DFT results

| Formula | System | Theory | Remark | EB(Zn 2p3/2) (adsorbate-free surface E_vac = 0, calibrated to one experimental line) [eV] |
|---|---|---|---|---|
| hydroxylated wurtzite ZnO(0001), with 5.6 bridging OH per nm² | surface Zn atom (bonded to 4 O; 1.3 Å below the adsorbate-free surface's top heavy atom; one of 2 alike) beside intact adsorbed H2O2, coverage 0.92 per nm² | r2SCAN ΔSCF on r2SCAN+rVV10 geometries | the slab has an unscreened polarization field; the slab's own field lowers the top's lines by roughly 0.2 eV against the substrate's; its calibration, in a metal, may not carry over; at best metastable, as a reacted form is lower; a bond of the surface opens | 1024.69 |